compound & symmetry & functional & electron effective mass [m_e] \\
\hline
ordered AlP$_{0.5}$As$_{0.25}$Sb$_{0.25}$ & P3m1, no. 156 & M11-L & 0.39 \\
CuAgAl2Br8 & C2 & r²SCAN & 0.38 \\